{"formula": "SiO2/Si0.5Ge0.5(001) strained to Si", "case": "Si dangling bond (backed by two Si and one Ge, a centre of the Pb family) with B in place of the Si near the interface, d_int = 0.9 Å (in Si0.5Ge0.5, from interface #1)", "xc": "HSE06", "remark": "one site in one model; this method missed its lab check", "a_iso (11B, atom with the most spin, q = -1) [MHz]": 62.5}
{"formula": "Si DB (three C back bonds) with the DB atom replaced by B near the interface of SiO2 on the (0001) and (000-1) faces of 4H-SiC", "case": "in the 4H-SiC, 0.8 Å away from interface 1 with SiO2, Si face (0001)", "xc": "HSE06", "remark": "one site in one model; this method missed its lab check", "a_iso (11B, atom with the most spin, q = -1) [MHz]": 42.5}